First-principles data

Calculations on a neutral Te-on-In antisite (next to 3 S and 3 Te) in In2Ga2STe3 in R3m (32-atom cell) with DFT-r2SCAN yield a near-Fermi-level density of states (DOS, window half-width ≈ 0.4 eV) of 0.376 states/eV per atom.

With DFT-PBEsol, we obtain for Pt-site Pb in L11 PtCu (1 out of 16) a near-Fermi-level density of states (DOS, window half-width ≈ 0.4 eV) of 0.508 states/eV per atom.